Computed values

Calculations on HfSeS (P3̄m1, #164) with r²SCAN+rVV10 yield a mh* (harmonic average over directions) of 0.284 m_e.